## gallium mononitride, P replacing N paired with Mn replacing Ga, charge +2, spin 1, about C3v symmetry, nucleus: Mn with 3 N at 1.80 Å and 1 P at 2.16 Å, part of the defect and with the most spin
r²SCAN on HSE06 geometries results
remark: transition-metal guests' couplings missed their lab check; the orbital term is left out, and may be large
isotropic ⁵⁵Mn HFC a_iso: -34.5 MHz
axial hyperfine constant b(⁵⁵Mn) (A∥ = A_iso + 2b): 36.7 MHz